Crystal  Symmetry  Method  Result
K₃NpCl₇  Cm  r2SCAN+rVV10  net magnetization 0.10 T
W₂CrMn₃  R3̄m  DFT (r2SCAN)  net magnetization 0.75 T; degree of spin polarisation at the Fermi energy -31 %
In₂PuCl₆  P2₁/c  r2SCAN+U  net magnetization 0.16 T
Rb₄N₂Br₃  C2/c  r2SCAN+rVV10  net magnetization 0.037 T
Zr2CoNi9  P4/mmm  DFT (r2SCAN)  net magnetization 0.34 T; degree of spin polarisation at the Fermi energy -82 %
Sc4Ir3In  P4/mmm  DFT (r2SCAN)  net magnetization 0.010 T; degree of spin polarisation at the Fermi energy 15 %
Mo2NCl7  P-1  r2SCAN+U+rVV10  net magnetization 0.091 T
CrMnIrAl  F4̄3m  DFT (r2SCAN)  net magnetization 0.21 T; degree of spin polarisation at the Fermi energy 93 %
NbNi₁₄Sn  P4/mmm  DFT (r2SCAN)  net magnetization 0.40 T; degree of spin polarisation at the Fermi energy -61 %
La₆Sn₂Ge  Amm2  DFT (r2SCAN)  net magnetization 0.038 T; degree of spin polarisation at the Fermi energy 19 %
NiCo₂MnTe₆  R3  DFT (r2SCAN)  net magnetization 0.28 T; degree of spin polarisation at the Fermi energy 43 %
MoCoNi₆  Amm2  DFT (r2SCAN)  net magnetization 0.35 T; degree of spin polarisation at the Fermi energy -66 %
La₆In₂Sb  P6̄2m  DFT (r2SCAN)  net magnetization 0.19 T; degree of spin polarisation at the Fermi energy 75 %
CaNpO₄  C2/m  r2SCAN+U  net magnetization 0.15 T
C8H20Cl2CoN4O4  P-1  r2SCAN+rVV10  net magnetization 0.094 T
Y₅Sb₂  C2/c  r2SCAN+rVV10  net magnetization 0.14 T; degree of spin polarisation at the Fermi energy 21 %